First-principles data

DFT-PBEsol gives KAgTiF6 [P312, No. 149] an elastic tensor component C33 of 19.72 GPa, an elastic tensor component C44 of 8.94 GPa, a polycrystalline Poisson's ratio ν (Hill average) of 0.344, a polycrystalline longitudinal elastic wave velocity vl of 3.203 km/s, a polycrystalline transverse sound velocity of 1.560 km/s and a Debye temperature from elastic constants of 201.4 K.
DFT-r2SCAN gives SrBe2N2 [I4/mcm, No. 140] an elastic tensor component C33 of 136.3 GPa, an elastic tensor component C44 of 49.45 GPa, a polycrystalline Poisson's ratio ν (Hill average) of 0.225, a polycrystalline longitudinal elastic wave velocity vl of 7.573 km/s, a polycrystalline transverse sound velocity of 4.513 km/s and a Debye temperature from elastic constants of 651.8 K.
DFT-PBEsol predicts that BaMgTl3 [I-4m2] has an elastic tensor component C33 of 54.80 GPa, an elastic tensor component C44 of 13.79 GPa, a polycrystalline Poisson's ratio ν (Hill average) of 0.318, a polycrystalline longitudinal elastic wave velocity vl of 2.490 km/s, a polycrystalline transverse sound velocity of 1.286 km/s and a Debye temperature from elastic constants of 137.3 K.
DFT-PBEsol predicts that YGaN2 [P3m1, No. 156] has an elastic tensor component C33 of 180.8 GPa, an elastic tensor component C44 of 29.98 GPa, a polycrystalline Poisson's ratio ν (Hill average) of 0.368, a polycrystalline longitudinal elastic wave velocity vl of 5.801 km/s, a polycrystalline transverse sound velocity of 2.652 km/s and a Debye temperature from elastic constants of 364.1 K.
DFT-PBEsol gives RuPdP [P4/nmm] an elastic tensor component C33 of 284.9 GPa, an elastic tensor component C44 of 8.88 GPa, a ħω_p (directional average) of 4.319 eV, a ħω_p,ab of 4.536 eV, a c-axis Drude plasma frequency of 3.848 eV and a product of resistivity and electron mean free path, averaged over directions of 10.11 10⁻¹⁶ Ω m².
DFT-PBEsol predicts that SrNiSiN [P4/nmm, No. 129] has an elastic tensor component C33 of 207.3 GPa, an elastic tensor component C44 of 52.17 GPa, a polycrystalline Poisson's ratio ν (Hill average) of 0.298, a polycrystalline longitudinal elastic wave velocity vl of 5.936 km/s, a polycrystalline transverse sound velocity of 3.186 km/s and a Debye temperature from elastic constants of 427.8 K.
DFT-PBEsol gives K2TiWN4 [I-4, No. 82] an elastic tensor component C33 of 76.37 GPa, an elastic tensor component C44 of 25.34 GPa, a polycrystalline Poisson's ratio ν (Hill average) of 0.296, a polycrystalline longitudinal elastic wave velocity vl of 4.646 km/s, a polycrystalline transverse sound velocity of 2.503 km/s and a Debye temperature from elastic constants of 322.5 K.
optPBE-vdW gives CuAg [P-3m1, No. 164] an elastic tensor component C33 of 162.3 GPa, an elastic tensor component C44 of 26.04 GPa, a polycrystalline Poisson's ratio ν (Hill average) of 0.363, a polycrystalline longitudinal elastic wave velocity vl of 3.915 km/s, a polycrystalline transverse sound velocity of 1.817 km/s and a Debye temperature from elastic constants of 245.1 K.